methylated a-SiO$_{2}$ slab modeling SiOCH, bearing 2.8 Si-CH$_{3}$ groups and 1.4 OH groups per nm², trichloro(propyl)silane adsorbed, 1.45 nm² cell, gas at 10 Pa
functional: transition-state theory on optB88-vdW//r²SCAN+rVV10
remark: not checked against measurements; one patch of a glass that a learned potential made; the slab may have a lower form
log10 of the equilibrium fractional coverage by the intact molecule, ignoring reactions (250 °C): -5.6

amorphous Si$_{3}$N$_{4}$ surface with 4.3 NH$_{2}$ nm⁻² and 4.3 NH nm⁻², HfCl4 adsorbed on a full inhibitor layer of benzotriazole (bound by benzotriazole + NH2* → C6H4N3* + NH3; 3.4 per nm²), 1.16 nm² cell, gas at 10 Pa
functional: transition-state theory on rev-vdW-DF2//r²SCAN+rVV10
remark: not checked against measurements; one patch of a glass that a learned potential made; the slab has a lower form; with estimated vibrations
log10 of the equilibrium fractional coverage by the intact molecule, ignoring reactions (250 °C): -8.5

TiN(111) covered by a complete O layer continuing the N sublattice, with H on one third of the O atoms, bis(ethylcyclopentadienyl)ruthenium adsorbed, 0.93 nm² cell, gas at 10 Pa
functional: transition-state theory on optB88-vdW//r²SCAN+rVV10
remark: not checked against measurements; crowded by its periodic images
log10 of the equilibrium fractional coverage by the intact molecule, ignoring reactions (250 °C): -0.8

Ru(0001) (clean surface), bis(ethylcyclopentadienyl)ruthenium adsorbed on a full inhibitor layer of thiophene (bound by thiophene → C4H4S*; 2.5 per nm²), 1.57 nm² cell, gas at 10 Pa
functional: transition-state theory on r²SCAN+rVV10
remark: not checked against measurements; with estimated vibrations
log10 of the equilibrium fractional coverage by the intact molecule, ignoring reactions (250 °C): -5.3